crystal  space group  system  theory  result
TiSnS<sub>2</sub>Se<sub>2</sub>(1 1 0) surface  Imm2  slab thickness = 15.3 Å  optB88-vdW  EA 5.63 eV
VCr<sub>3</sub>Rh<sub>20</sub> intermetallic  Fmm2  -  SevenNet-0 (machine-learned potential)  bulk modulus B 241 GPa
Ca<sub>2</sub>Cu<sub>2</sub>Sn intermetallic  C2/c  -  PBEsol  Debye characteristic temperature from elastic data 282.2 K
A15 triniobium aluminide  Pm-3n  Nb-site As, 1 out of 24  HSE06  average DOS within approximately ±0.4 eV of the Fermi level 0.751 states/eV per atom